Simulation summary

corundum (alumina), substitutional N impurity at the O site paired with a substitutional Si impurity at the Al site, charge -2, C1 symmetry
functional: PBEsol at r²SCAN's lattice
N-Si bond distance at the defect site: 1.697 angstrom